Bi14WO24 [P1]
functional: r2SCAN with spin-orbit coupling
r²SCAN-calculated overall uniaxial share of spin polarisation at the conduction band edge: 70 %
valence-band-edge valley splitting calculated with r²SCAN: 0.000 meV